| formula | space group | functional | remark | bulk modulus [GPa] |
|---|---|---|---|---|
| orthorhombic Ta5In3 | Cmmm, #65 | PBEsol | - | 166 |
| LiCd2AlSe4 | I-42m | PET-MAD-S 1.6 (machine-learned potential) | - | 43 |
| orthorhombic ordered SrNi2Si0.5Ge1.5 | Amm2, #38 | PBEsol | - | 82 |
| monoclinic VSn2Se4Te2 | C2/m, #12 | rVV10 | not the ground state | 39 |
| orthorhombic Ni4CuAgAl2 | Cmmm, #65 | HSE06 | - | 165 |
| rhombohedral Ta2Mo3 | R-3m, #166 | HSE06 | - | 256 |
| tetragonal PdIn3Zn4 | P4/mmm, #123 | PBEsol | - | 67 |
| monoclinic Na2HgSiSeTe3 | Cm, #8 | r2SCAN | - | 22 |
| orthorhombic Zn2ZrO4 | Pbam, #55 | PBEsol | - | 166 |
| tetragonal CsAgSe | P4/nmm, #129 | PBEsol | - | 22 |
| rhombohedral ordered PbS0.2Se0.4Te0.4 | R3m, #160 | PBEsol | - | 51 |
| orthorhombic BaPbSn2F8 | Imm2, #44 | r2SCAN | - | 38 |
| orthorhombic ordered Sc0.6Al0.4N | Immm, #71 | r2SCAN | - | 231 |
| monoclinic Sr3YSi4 | Cm, #8 | PET-OMAD-S (machine-learned potential) | - | 51 |
| orthorhombic ScGe2NbO6 | Amm2, #38 | PET-OMAD-S (machine-learned potential) | - | 90 |
| rhombohedral RbBaSrO6Cl | R3m, #160 | PBEsol | - | 59 |
| hexagonal Ti6NbAlC4 | P-6m2, #187 | PET-MAD-S 1.6 (machine-learned potential) | - | 163 |
| cubic Zr3GaC | Pm-3m, #221 | HSE06 | - | 148 |
| orthorhombic CdSnAsSb | I212121, #24 | PBEsol | - | 48 |
| Pd3Si | Pm-3m | PBEsol | - | 206 |
| tetragonal Ru4CoAl5 | P4/mmm, #123 | PET-OMat-S (machine-learned potential) | - | 189 |
| Ni3Pb | P63/mmc | MACE-MPA-0 (machine-learned potential) | - | 115 |
| Rb4AuBr2Cl | P2/m | PET-OMAD-S (machine-learned potential) | - | 14 |
| monoclinic HfTi2PtS8 | C2/m, #12 | SevenNet-0 (machine-learned potential) | - | 37 |